First-principles data

Formula, System, Method, Remark, Result
an O vacancy near the interface of amorphous SiO2 on β-Ga2O3(010), "0.4 Å into the amorphous SiO2 from interface 1, at a site bonded to 2 Ga + 1 Si", HISS, one site in one model; a metastable level in HSE06; not converged with the cell's size; the same calculation in HSE06 missed its lab check, charge transition level (CTL) +2/+1 with the β-Ga2O3 VBM set to zero 4.48 eV; charge transition level (CTL) +1/0 with the β-Ga2O3 VBM set to zero 3.10 eV
an O vacancy with added S near the interface of amorphous Al2O3 on β-Ga2O3(-201), 1.1 Å into the amorphous Al2O3 from interface 1, r2SCAN, one site in one model; the glass itself may hold the carrier; the passivant doesn't stay bonded at the defect; includes a wider rearrangement of the stack; the same calculation in HSE06 missed its lab check, charge transition level (CTL) +4/+2 with the β-Ga2O3 VBM set to zero 0.89 eV